First-principles data

Formula	Symmetry	Case	Method	Remark	Result	experimental value
CaHg3STe3	Amm2, no. 38	-	DFT (PBEsol)	-	cell volume per atom 34.2 Å³ per atom	-
Au2PbSb	P4/mmm, no. 123	-	hybrid DFT (HSE06)	-	calculated energy band gap 0.00 eV	-
C10H14FeN4O12	P-1, no. 2	at 4 GPa	TASK	-	calculated energy band gap 0.15 eV	-
CuGdSi	P6_3/mmc, no. 194	-3% biaxial strain in the (10-10) plane	DFT (PBEsol)	-	net magnetization 2.35 μB/atom	unstrained CuGdSi (AlB2 type, P6/mmm): saturation moment per atom = 2.3 μB
AlPt7	Fm-3m, no. 225	at 4 GPa	DFT (PBEsol)	doubtful	D(E) averaged from about 0.2 eV below to about 0.2 eV above EF 1.043 states/eV per atom	-
BiSe3Sn	R-3, no. 148	+0.8% biaxial strain in the (0001) plane	r2SCANh	-	calculated minimum direct band gap 0.744 eV	-
N4Ta2VW	P3m1, no. 156	-	PBEsol+DMFT	-	largest screened d-shell local moment in the paramagnetic phase 0.096 μ_B; maximum equal-time d-shell moment 1.688 μ_B; quasiparticle mass enhancement 1/Z 1.061	-
HfMo2	Fd-3m, no. 227	-	r2SCAN-L	-	D(E) averaged from about 0.2 eV below to about 0.2 eV above EF 0.530 states/eV per atom	-
OTi2Zr2	P4/mmm, no. 123	+1.6% biaxial strain in the (110) plane, other dimensions held	WC	-	D(E) averaged from about 0.2 eV below to about 0.2 eV above EF 1.129 states/eV per atom	-
Ge5MoSiTi2	C2, no. 5	-	rev-vdW-DF2	-	D(E) averaged from about 0.2 eV below to about 0.2 eV above EF 0.321 states/eV per atom	-
Ge4IrRu3	R3, no. 146	-	BEEF-vdW	-	D(E) averaged from about 0.2 eV below to about 0.2 eV above EF 0.690 states/eV per atom	-
Co7Ni5	Pmm2	+3% uniaxial strain along [001]	DFT (PBEsol)	-	net magnetization 1.21 μB/atom	-